First-principles data

NbPd2Te3 (#11) was studied in r2SCAN+rVV10, where its elongation of the equilibrium crystal shape equals 1.17, its equilibrium crystal shape (ECS) flatness equals 2.79, its surface area fraction of the dominant form on the equilibrium crystal shape equals 51 %, its mean specific surface energy of the Wulff polyhedron equals 0.41 J/m2, its formation energy E_f of 5 nm NPs equals -0.369 eV per atom and its sphericity of the Wulff shape equals 0.74. Within r²SCAN, Tb2Ni2Zn (#71) is found to have a cell volume per atom of 18.1 Å3/atom. PtCr2O8 (C2/m) was studied in r2SCAN+rVV10, where its cell volume per atom equals 12.5 Å3/atom. Within r²SCAN, the (011) surface of Y4PtS2 (#63) is found to have a γ_surf of 0.90 J/m2. Within HSE, BaSb2O4 (#12) is found to have a calculated energy band gap of 4.12 eV. SrHf4N6 (#63) was studied in the study of doping limits (r2SCAN, against HSE06's band edges), where its p-type pinning level E_pin − E_VBM equals 1.02 eV. Within r²SCAN, TmNi3Ga2 (#191) is found to have a G-modulus of 70 GPa and a tensile modulus of 180 GPa. Within r2SCAN+D4, Si4TeS3 (#2) is found to have a calculated density of 3.26 g/cm3 and an E_compound − E_competing phases of 431 meV per atom. Within HSE, NdBi2AuO4 (#123) (remark: 4f levels left out) is found to have a calculated minimum direct band gap of 1.20 eV and a calculated Eg (with SOC) of 1.07 eV. CdZn3Se4 (I-42m) was studied in r2SCAN+rVV10, where its calculated density equals 5.45 g/cm3, its E_compound − E_competing phases equals 7 meV per atom and its cohesive energy (E_coh) equals 2.94 eV per atom. CeThSi4 (#119) was studied in r²SCAN, where its calculated density equals 6.56 g/cm3, its E_compound − E_competing phases equals 11 meV per atom, its cohesive energy (E_coh) equals 5.40 eV per atom and its Fermi-level density of states equals 0.84 per eV per atom. Ti2CN (R-3m) was studied in GGA-PBEsol, where its cell volume per atom equals 9.6 Å3/atom. Within r2SCAN with the RPA's correction, a neutral O vacancy in double perovskite Ba2YMoO6 is found to have an O vacancy formation energy with RPA correction of 5.79 eV. Within r2SCAN+rVV10, V4MoMn (P4/mmm) is found to have a formation energy per atom of -0.11 eV per atom. U3NbC4 (#13) was studied in r2SCAN+rVV10, where its calculated density equals 12.65 g/cm3, its E_compound − E_competing phases equals 25 meV per atom, its cohesive energy (E_coh) equals 7.34 eV per atom and its Fermi-level density of states equals 0.99 per eV per atom. The (100) surface of CaPdAl (#57) was studied in r²SCAN, where its WF equals 2.63 eV.